DFT results

## ZnCuMg14 (space group P-6m2)
r²SCAN results
ρ × λ (worst axis): 14.2 ×10⁻¹⁶ Ω m²

## PdRh4Fe5 (space group P4/mmm)
r²SCAN results
magnetisation μ0M: 1.82 T
spin polarization ratio at the Fermi level: -83 %

## GaNi6Ca12 (space group Im-3)
r²SCAN results
volume per atom: 26.5 Å³ per atom

## chromium(III) telluride (space group P-31c)
r²SCAN results
m(Te): -0.21 Bohr magnetons

## AgRbCsCl4 (space group Cmcm)
r2SCAN+rVV10 results
interband part of Im ε(ω) at a photon energy of 3 eV: 0.26
interband part of Im ε(ω) at a photon energy of 5 eV: 0.01

## Bi5Ca2Sr5 (space group C2/m)
r2SCAN+rVV10 results
average Bader volume per Sr atom: 23.6 Å3
average Bader volume per Ca atom: 17.7 Å3
average Bader volume per Bi atom: 64.6 Å3

## SrGe2F11 (space group Ima2)
r2SCAN shifted to the HSE06 gap results
index of refraction for a-polarized light (589 nm): 1.40
refractive index n along [010] at λ = 589 nm: 1.37
refractive index at 589 nm for light polarized along c: 1.71

## V2TaP (space group Cmcm)
r²SCAN results
N_5d(EF) of Ta in states/(eV·Ta atom): 0.38
N_3d(EF) of V in states/(eV·V atom): 0.71
N_3p(EF) of P in states/(eV·P atom): 0.028

## Tl2NaF3 (space group Immm)
HSE results
calculated lowest direct bandgap: 2.53 eV
calculated band gap including spin-orbit coupling: 2.35 eV
calculated Eg^dir (with SOC): 2.35 eV

## Al9Au2Sr3 (space group Immm)
r²SCAN results
N_4d(EF) of Sr in states/(eV·Sr atom): 0.52
N_5d(EF) of Au in states/(eV·Au atom): 0.073
N_3p(EF) of Al in states/(eV·Al atom): 0.27

## RuLa3Ba (space group C2/m)
r²SCAN results
minimum La–Ru interatomic distance: 2.47 Å
minimum Ba–La interatomic distance: 4.04 Å

## Tl4OSe (space group P21/m)
r2SCAN+rVV10 results
average QTAIM charge of Tl: 0.51 e
average QTAIM charge of O: -1.17 e
average QTAIM charge of Se: -0.89 e